Simulation summary

compound & case & method & remark & occupied KS defect state energy referenced to the conduction-band minimum in the -1 charge state, as OH beside two trapped electrons [eV] \\
\hline
interstitial H in amorphous In-La oxide (In:La = 5:1) & mean over sites & DFT-r2SCAN & a learned potential made the glass; not checked against measurements; leaves out levels buried in the valence band, so may be too shallow; some of its traps are shallow in r2SCAN, and may ionise in a larger cell & -0.49 \\